LDA run on MoW3S8 [R3m], sheet, 1 layer finished: electron affinity = 4.27 eV
PBE run on cubic SrTiO3, substitutional niobium impurity at the titanium site, 1/8 substitution finished: lattice parameter a = 3.954 angstrom, average nearest-neighbor distance at the 6-coordinate dopant site = 1.983 angstrom, change in cell volume per atom = 1.283 %
PBE run on InGa3N4 [P63mc, no. 186] finished: lattice parameter a = 6.619 angstrom, c-axis length = 5.379 angstrom
PBE run on SiC(010) [Cm, no. 8], 4.2 Å thick (remark: doubtful) finished: mean density of states in a window of roughly ±0.2 eV centred on E_F = 0.190 states/eV per atom
PBEsol run on FePt2Co [P4/mmm, no. 123], substitutional copper impurity at the iron site, 1/8 substitution finished: mean density of states in a window of roughly ±0.4 eV centred on E_F = 0.933 states/eV per atom, spin polarization near the Fermi level = -39.22 %, total magnetic moment per cell = 41.04 Bohr magnetons, largest local magnetic moment (spin contribution) = 3.003 Bohr magnetons
PBE run on Sn3SiGeC3 [R3m] finished: V/N = 17.5 Å3/atom
PBEsol run on TaNbN2(100) [Imm2, no. 44], 8.8 Å thick finished: mean density of states in a window of roughly ±0.2 eV centred on E_F = 0.528 states/eV per atom
PBE run on SbPO5 [C2/c, no. 15] finished: mean nearest-neighbour (NN) distance of phosphorus for a coordination number of 4 = 1.559 angstrom
PBE0 run on PbSiC2 [P3m1, no. 156], neutral vacant silicon site (site 2 of 3), 36 atoms/cell finished: calculated largest energy gap near the Fermi level = 0.421 eV, calculated HOMO-LUMO gap = 0.000 eV, total magnetic moment per cell = 0.000 Bohr magnetons, largest local magnetic moment (spin contribution) = 0.006 Bohr magnetons
RPBE run on B2 CaCd(110) [Pm-3m, no. 221], 8.0 Å thick (remark: doubtful) finished: mean density of states in a window of roughly ±0.2 eV centred on E_F = 0.759 states/eV per atom
r2SCAN+rVV10 run on TaZrTeS3 [Pm, no. 6] (remark: doubtful: it includes the strain energy of another functional's geometry) finished: ΔE_f = -1.29 eV atom⁻¹
PBE run on GeSi2(001) [C2/m, no. 12], hydrogen-terminated film, 22.5 Å thick finished: centre-to-centre vertical distance between the film's highest and lowest atoms other than hydrogen = 21.57 angstrom, smallest separation between two non-hydrogen atoms = 2.357 angstrom
SCAN run on TiCoSi [P-62m] (remark: doubtful: it includes the strain energy of another functional's geometry) finished: ΔE_f = -0.76 eV atom⁻¹
MACE-MPA-0+D3(BJ) (machine-learned potential) run on MoSeTe [P-3m1, no. 164], atomically thin sheet, number of layers: 4 finished: cleavage energy = 0.58 J/m²
LAK run on Ge5SiN8 [I-4, no. 82], neutral silicon self-interstitial, 28 atoms/cell finished: calculated largest energy gap near the Fermi level = 1.587 eV, calculated HOMO-LUMO gap = 1.587 eV
MACE-MPA-0+D3(BJ) (machine-learned potential) run on InSb3Se3Te3 [Cm, no. 8], atomically thin sheet, 1-layer-thick film finished: ΔE_f = -0.17 eV atom⁻¹
BLYP run on Cu(111) [Fm-3m, no. 225], 10.3 Å thick (remark: doubtful: it includes the strain energy of another functional's geometry) finished: E_surf = 0.71 J/m² [measured: Cu (Fm-3m): mean surface energy 1.73 J/m²]
SevenNet-0 (machine-learned potential) run on Cs4Pb2SnGeI12 [Pm, no. 6] finished: highest phonon frequency at q = 0 for the cell used in the calculation = 132.9 cm-1, enthalpy of mixing ΔH_mix from the Pmc21 end members Cs2PbSnI6 and Cs2PbGeI6 = 0.603 meV/atom
r²SCAN run on alpha-PbO2-type TiO2, substitutional vanadium impurity at the titanium site, 1/8 substitution finished: total magnetic moment per cell = 1 Bohr magnetons, largest local magnetic moment (spin contribution) = 0.964 Bohr magnetons
r²SCAN run on W6Re [C2/m], V substituting for W (next to 2 Re and 6 W), 16.7% V finished: mean density of states in a window of roughly ±0.4 eV centred on E_F = 0.484 states/eV per atom
PBEsol run on CuPt-ordered GaAlAs2(11-20), 4.0 Å thick finished: ionization potential (IP) = 5.44 eV
PBE+D3(BJ) run on InGaS2 [P63mc, no. 186], substitutional silicon impurity at the gallium site, biaxial ε_∥ = +1.5% on (0001), 25% Si finished: lattice parameter a = 3.777 angstrom, c-axis length = 15.56 angstrom, average nearest-neighbor distance at the 4-coordinate dopant site = 2.378 angstrom, change in cell volume per atom = -1.066 %
PBE run on K5Te3 [P-1, no. 2], substitutional arsenic impurity at the tellurium site (10-fold site), 1/12 substitution (remark: doubtful) finished: substitutional energy = 2.27 eV
WC run on Ga5AsSb4(100) [Imm2, no. 44], 6.5 Å thick finished: electron affinity = 4.44 eV